H-terminated 4H-SiC(0001) (one H per top Si) with 9.2 H per nm² replaced by Cl, 0.98 nm² surface cell / r2SCAN+rVV10 (remark: a rebuilt layer, which a real surface needn't reach; from a provisional projection; on the hexagonally stacked one of this polytype's two terraces) / avg. ICOHP (Si–C back bonds, intact), before modification, surface Si binding 1 added Cl -7.02 eV / post-modification mean ICOHP of surviving back bonds to C at surface Si bonded to 1 added Cl -7.09 eV